Simulation summary

When Sn2Cd2Se3Te (Pm) (on the lattice of Zn2Cd2Se3Te) is calculated with GGA-PBEsol (remark: without LO-TO splitting), the highest optical phonon frequency at Γ is 150 cm^-1.

When B4P2BiSb (P-4m2) is calculated with r2SCAN+rVV10 (remark: doubtful: it includes the strain energy of another functional's geometry), the formation energy from the elements is 0.2 eV atom⁻¹.

We ran SevenNet-0 (machine-learned potential) on intermetallic Ta₃Pd₂ (#139) ((001) in-plane biaxial strain of +1%) and found that its energy relative to the unstrained structure is 1.284 meV atom⁻¹ and its half-trace of the in-plane stress tensor (compression negative) is 1.208 GPa.

We ran HSE12s on FeRhCoSi (iron rhodium cobalt silicide) (#216) (-2% [001] uniaxial strain) and found that its computed energy band gap is 0.0 eV.

When ordered Al₂S₂Te₀.₅Se₀.₅ (#8) ((100) in-plane biaxial strain of -3%) is calculated with HSEsol, the computed energy band gap is 1.2 eV.

When TiHfV2N4 (P3m1) is calculated with PET-OMat-S (machine-learned potential), the lowest Γ-point phonon frequency excluding acoustic modes (imaginary reported as negative) is 124.7 cm^-1.

When intermetallic Sn₂CuIn (#123) (at the lattice parameters of Ag₂CuIn) is calculated with PET-OMat-S (machine-learned potential) (remark: without LO-TO splitting), the highest optical phonon frequency at Γ is 223 cm^-1.

When Cd₅HgSSe₅ (#146) is calculated with Stillinger-Weber (force field), the volume is 27 Å³/atom.

We ran GGA-PBEsol on intermetallic NiBiIn₄ (#123) and found that its electronic density of states near the Fermi level (within about 0.4 eV) is 0.484 states/eV per atom.

When In3GaP3Sb (Pmm2) is calculated with PET-OMAD-S (machine-learned potential), the formation energy from the elements is -0.2 eV atom⁻¹.

When 2H-WS₂ (#194) (+1% [11̄00] uniaxial strain) is calculated with DD-r2SCANH, the computed energy band gap is 1.5 eV. In experiments on unstrained WS2 (2H, P63/mmc), the band gap is 1.35 eV (single crystal, 300 K, indirect, optical absorption).

We ran rVV10 on ZrMo₂O₈ (zirconium molybdenum oxide) (#164) (remark: without LO-TO splitting) and found that its highest optical phonon frequency at Γ is 971 cm^-1.